Computed values

Task: estimate the r2SCAN+D3(BJ) result for Al5 As6 In2 Sb1 (No. 160) (-0.75% biaxial strain in the (0001) plane) (remark: doubtful: the gap is so narrow that the bands may be crossed or inverted).
Answer: theoretical band gap 0.04 eV

Q: What does HSE give for IrAlS (Pmn21) (on the lattice of IrGaS)?
A: The theoretical smallest direct gap is 1.588 eV.

Task: estimate the r²SCAN result for Na2CdSTe (P3m1) (+3.38% shear strain between [1-100] and [0001]).
Answer: lowest optical phonon at the zone centre (negative if imaginary) 73.68 cm⁻¹

Task: estimate the SevenNet-0 (machine-learned potential) result for LiTaNb2O8 (Cm).
Answer: shear modulus (Hill average) 39.05 GPa, Young's modulus (Hill average) 103.8 GPa, highest zone-centre vibration of the computed cell 913.4 cm⁻¹, energy of mixing from LiNb3O8 and LiTa3O8 in the Cm structure 8.224 meV/atom, Poisson's ratio (Hill average) 0.329 and longitudinal speed of sound in a polycrystal 5.535 km/s

Task: estimate the rigid-ion Morse (force field) result for rhombohedral barium titanate (+1.6% biaxial strain in the (0001) plane) (remark: doubtful).
Answer: energy relative to the unstrained cell 7.389 meV/atom and mean in-plane stress, positive in tension 5.618 GPa

Task: estimate the rMS-RPBEl result for Mo2WB6 (R-3m).
Answer: density of states within about 0.2 eV of the Fermi level 0.356 states/eV per atom

Task: estimate the DFT-LDA result for S1 Se1 V1 (No. 156) (on the lattice of HfSSe).
Answer: net magnetic moment 0.29 μB per atom

Task: estimate the GW (G₀W₀@r2SCAN) result for ordered Cd$_{0.25}$Hg$_{0.5}$Zn$_{0.25}$Te (No. 25).
Answer: theoretical band gap 0.71 eV

Task: estimate the HSE result for A15 V$_{3}$Ir (No. 223) (+3% uniaxial strain along [001], other dimensions held) (remark: without LO-TO splitting).
Answer: highest zone-center phonon frequency 312 cm⁻¹

Q: What does GGA-PBEsol give for Hg1 W8 (No. 139) (on the lattice of Ta8Hg)?
A: The density of states within about 0.2 eV of the Fermi level is 0.843 states/eV per atom.

Task: estimate the r²SCAN result for C4 Si3 Ti1 (No. 156) (+2.4% uniaxial strain along [1-100]).
Answer: mean transverse strain -0.401 %

Q: What does r2SCAN+SOC give for Ga5 Sc1 Zn1 (No. 123) (on the lattice of YZnGa5)?
A: The density of states within about 0.2 eV of the Fermi level is 0.333 states/eV per atom.